When a free-standing 2D crystal of germanium(IV) selenide (P-3m1, trigonal) (1-layer-thick film) is calculated with LDA, the density of states within about 0.2 eV of the Fermi level is 0.348 states/eV per atom.
When theta-aluminum(III) oxide(100) (11.5 Å thick) is calculated with HSE06, the ionization potential is 8.2 eV.
We ran PBEsol on S substituting for Br (site 2 of 2) in CsBrF4 (C2/m) (1 in 4) and found that its net spin moment of the cell is 1 μB and its largest spin moment on one atom is 0.393 μB.
When a sheet of MoSeTe (P63mc) (2 layers) is calculated with LDA (remark: doubtful), the ionization potential is 4.5 eV.